Simulation summary

PET-OMAD-S (machine-learned potential) run on L12 ZrRh3 [#221] finished: lowest zone-center optical phonon frequency (negative if imaginary) = 155.0 cm^-1